DFT results

With r²SCAN, we obtain for Mo₃Ti [Immm] (remark: without LO-TO splitting) a maximum zone-center phonon frequency (no LO-TO splitting) of 302 1/cm.

Calculations on Ba2SrW2O9 [R-3m] with r²SCAN (remark: without LO-TO splitting) yield a maximum zone-center phonon frequency (no LO-TO splitting) of 885 1/cm.

With GGA-PBEsol, we obtain for Sc2RuNi [P4/mmm] (at 10 GPa) (remark: without LO-TO splitting) a maximum zone-center phonon frequency (no LO-TO splitting) of 351 1/cm.

Calculations on B₂PAs [P4̄m2] (at 12 GPa) with r²SCAN (remark: without LO-TO splitting) yield a maximum zone-center phonon frequency (no LO-TO splitting) of 820 1/cm.